Simulation summary

Task: estimate the r2SCAN result for the (0001) surface of AlB2 (P6/mmm) (remark: on (0001), with the saddle 0.07 eV below the gas).
Answer: r²SCAN barrier height E_b for dissociative chemisorption of gaseous H2O 0.00 eV

Task: estimate the r2SCAN result for a Nb2C(01-11) slab (P-3m1, trigonal) (remark: on (01−11), with the saddle 0.65 eV below the gas).
Answer: r²SCAN barrier height E_b for dissociative chemisorption of gaseous H2O 0.00 eV

Q: What does r2SCAN give for the (01-18) surface of Ti4C3N (R-3m) (remark: on (01−18), with the saddle 0.21 eV below the gas)?
A: The r²SCAN barrier height E_b for dissociative chemisorption of gaseous H2O is 0.00 eV.

Task: estimate the r2SCAN result for the (001) surface of V2Sb (P4/nmm) (remark: on (001), next to Sb).
Answer: r²SCAN barrier height E_b for dissociative chemisorption of gaseous H2O 1.86 eV, r2SCAN activation energy for dissociation of adsorbed H2O 1.96 eV, DFT-r2SCAN transition-state energy for bond cleavage in H2O 1.856 eV and H2O dissociated-state energy with the fragments next to each other (r2SCAN meta-GGA) 1.38 eV

Q: What does r2SCAN give for a NbMnB3(150) slab (Cmcm, orthorhombic) (remark: on (150), with the saddle 0.23 eV below the gas)?
A: The r²SCAN barrier height E_b for dissociative chemisorption of gaseous H2O is 0.00 eV.

Q: What does r2SCAN give for the (001) surface of Cu6InGe (Pmm2) (remark: on the CuGe side of (001), O next to Cu, H to Ge)?
A: The r²SCAN barrier height E_b for dissociative chemisorption of gaseous H2O is 0.76 eV, the r2SCAN activation energy for dissociation of adsorbed H2O is 1.18 eV, the DFT-r2SCAN transition-state energy for bond cleavage in H2O is 0.76 eV and the H2O dissociated-state energy with the fragments next to each other (r2SCAN meta-GGA) is 0.18 eV.

Task: estimate the r2SCAN result for the (001) surface of Er3Co2Ga9 (Immm) (remark: on (001), with the saddle 0.53 eV below the gas).
Answer: r²SCAN barrier height E_b for dissociative chemisorption of gaseous H2O 0.00 eV

Q: What does r2SCAN give for the (10-10) surface of HfMo2 (P63/mmc) (remark: on the Hf2Mo3 side of (10−10), with the saddle 0.83 eV below the gas)?
A: The r²SCAN barrier height E_b for dissociative chemisorption of gaseous H2O is 0.00 eV.

Task: estimate the r2SCAN result for a Zr2Ni3Si(10-10) slab (P63/mmc, hexagonal) (remark: on (10−10), with the saddle 1.05 eV below the gas).
Answer: r²SCAN barrier height E_b for dissociative chemisorption of gaseous H2O 0.00 eV

Q: What does r2SCAN give for a VNi15Sn4(115) slab (P4/mmm, tetragonal) (remark: on (115), with the saddle 0.33 eV below the gas)?
A: The r²SCAN barrier height E_b for dissociative chemisorption of gaseous H2O is 0.00 eV.

Q: What does r2SCAN give for a Ti3SiN2(10-10) slab (P63/mmc, hexagonal) (remark: on (10−10), with the saddle 0.18 eV below the gas)?
A: The r²SCAN barrier height E_b for dissociative chemisorption of gaseous H2O is 0.00 eV.

Q: What does r2SCAN give for an AcAu3Si(112) slab (I4mm, tetragonal) (remark: on the Si side of (112), with the saddle 0.43 eV below the gas)?
A: The r²SCAN barrier height E_b for dissociative chemisorption of gaseous H2O is 0.00 eV.

Task: estimate the r2SCAN result for a D019 MoRh3(0001) slab (remark: on (0001), with the saddle 0.20 eV below the gas).
Answer: r²SCAN barrier height E_b for dissociative chemisorption of gaseous H2O 0.00 eV

Q: What does r2SCAN give for a zinc-blende SnGe(110) slab (remark: on (110), O next to Sn, H to Ge)?
A: The r²SCAN barrier height E_b for dissociative chemisorption of gaseous H2O is 0.16 eV, the r2SCAN activation energy for dissociation of adsorbed H2O is 0.87 eV, the DFT-r2SCAN transition-state energy for bond cleavage in H2O is 0.162 eV and the H2O dissociated-state energy with the fragments next to each other (r2SCAN meta-GGA) is -0.69 eV.

Task: estimate the r2SCAN result for a VFeAs2(001) slab (Pbcn, orthorhombic) (remark: on (001), O next to V, H to As).
Answer: r²SCAN barrier height E_b for dissociative chemisorption of gaseous H2O 0.31 eV, r2SCAN activation energy for dissociation of adsorbed H2O 0.78 eV and DFT-r2SCAN transition-state energy for bond cleavage in H2O 0.31 eV

Task: estimate the r2SCAN result for a Hf2Ni2Pd(201) slab (P4/mbm, tetragonal) (remark: on (201), with the saddle 0.79 eV below the gas).
Answer: r²SCAN barrier height E_b for dissociative chemisorption of gaseous H2O 0.00 eV

Task: estimate the r2SCAN result for the (110) surface of TiTaRu2 (Fm-3m) (remark: on (110), with the saddle 0.67 eV below the gas).
Answer: r²SCAN barrier height E_b for dissociative chemisorption of gaseous H2O 0.00 eV

Q: What does r2SCAN give for a Pt15AlSn4(115) slab (P4/mmm, tetragonal) (remark: on (115), with the saddle 0.14 eV below the gas)?
A: The r²SCAN barrier height E_b for dissociative chemisorption of gaseous H2O is 0.00 eV.

Task: estimate the r2SCAN result for the (111) surface of Nb4Ni2C (Fd-3m) (remark: on the NbNi side of (111), with the saddle 0.79 eV below the gas).
Answer: r²SCAN barrier height E_b for dissociative chemisorption of gaseous H2O 0.00 eV

Task: estimate the r2SCAN result for the (11-22) surface of Ta5Si3N (P63/mcm) (remark: on (11−22), with the saddle 0.57 eV below the gas).
Answer: r²SCAN barrier height E_b for dissociative chemisorption of gaseous H2O 0.00 eV

Task: estimate the r2SCAN result for the (111) surface of Nb6Co16Ge7 (Fm-3m) (remark: on the NbCo side of (111), with the saddle 0.60 eV below the gas).
Answer: r²SCAN barrier height E_b for dissociative chemisorption of gaseous H2O 0.00 eV

Q: What does r2SCAN give for a Nb4Ru(40-1) slab (C2/m, monoclinic) (remark: on (40−1), with the saddle 0.63 eV below the gas)?
A: The r²SCAN barrier height E_b for dissociative chemisorption of gaseous H2O is 0.00 eV.

Q: What does r2SCAN give for a SrIn(010) slab (Fdd2, orthorhombic) (remark: on (010), with the saddle 0.65 eV below the gas)?
A: The r²SCAN barrier height E_b for dissociative chemisorption of gaseous H2O is 0.00 eV.

Task: estimate the r2SCAN result for a Ru2B3(10-10) slab (P63/mmc, hexagonal) (remark: on (10−10), with the saddle 0.26 eV below the gas).
Answer: r²SCAN barrier height E_b for dissociative chemisorption of gaseous H2O 0.00 eV

Q: What does r2SCAN give for a Zr2Nb2C3(001) slab (C2/m, monoclinic) (remark: on (001), with the saddle 0.87 eV below the gas)?
A: The r²SCAN barrier height E_b for dissociative chemisorption of gaseous H2O is 0.00 eV.

Task: estimate the r2SCAN result for a Gd2Al3(331) slab (Fdd2, orthorhombic) (remark: on the second side of (331), with the saddle 0.81 eV below the gas).
Answer: r²SCAN barrier height E_b for dissociative chemisorption of gaseous H2O 0.00 eV

Q: What does r2SCAN give for the (11-1) surface of LuMnSn2 (P21/m) (remark: on (11−1), with the saddle 0.42 eV below the gas)?
A: The r²SCAN barrier height E_b for dissociative chemisorption of gaseous H2O is 0.00 eV.

Task: estimate the r2SCAN result for a Hf3Co8Ga(0001) slab (R-3m, rhombohedral) (remark: on the Hf side of (0001), with the saddle 0.89 eV below the gas).
Answer: r²SCAN barrier height E_b for dissociative chemisorption of gaseous H2O 0.00 eV

Q: What does r2SCAN give for a D022 HfAl3(112) slab (remark: on (112), with the saddle 0.31 eV below the gas)?
A: The r²SCAN barrier height E_b for dissociative chemisorption of gaseous H2O is 0.00 eV.

Q: What does r2SCAN give for the (001) surface of Zr2Ti2C3 (C2/m) (remark: on (001), with the saddle 1.09 eV below the gas)?
A: The r²SCAN barrier height E_b for dissociative chemisorption of gaseous H2O is 0.00 eV.

Q: What does r2SCAN give for a ScHf2N3(10-12) slab (P-3m1, trigonal) (remark: on (10−12), with the saddle 0.48 eV below the gas)?
A: The r²SCAN barrier height E_b for dissociative chemisorption of gaseous H2O is 0.00 eV.

Q: What does r2SCAN give for a Zr4Cu3(110) slab (I4/mmm, tetragonal) (remark: on (110), with the saddle 0.99 eV below the gas)?
A: The r²SCAN barrier height E_b for dissociative chemisorption of gaseous H2O is 0.00 eV.